r2SCAN+U gives orthorhombic Sr<sub>2</sub>MgMnO<sub>5</sub> (Amm2) a density of 4.44 g cm⁻³.
r2SCAN predicts that orthorhombic Rb<sub>2</sub>TiIrO<sub>6</sub> (Cmc2<sub>1</sub>) has a mean atomic volume of 13.9 Å^3/atom.
G₀W₀@r2SCAN, before the exciton predicts that CsScMo2O8 (P-3m1) has a calculated E<sub>g</sub> (G0W0, no excitonic correction) of 6.40 eV.
vdW-DF-cx predicts that tetragonal NbBr<sub>4</sub>F (I-4) has a mean atomic volume of 30.1 Å^3/atom.
r2SCAN predicts that tetragonal AcAl<sub>2</sub>Sn<sub>2</sub> (I4/mmm) has a mean atomic volume of 26.7 Å^3/atom.
r2SCAN gives tetragonal WMo<sub>3</sub>Si<sub>8</sub> (P4/mmm) a density of 7.20 g cm⁻³, an energy above the convex hull of competing phases of 0 meV/atom, an atomization energy per atom of 5.62 eV atom⁻¹ and a DOS at the Fermi level of 0.07 per eV per atom.
r2SCAN predicts that SrMn2SiP (P4/mmm) has a density of 4.41 g cm⁻³, an atomization energy per atom of 3.96 eV atom⁻¹ and a DOS at the Fermi level of 0.17 per eV per atom.
r2SCAN predicts that monoclinic Cu<sub>4</sub>O<sub>4</sub>F (C2/c) has a net magnetization of 0.00 μ_B/atom.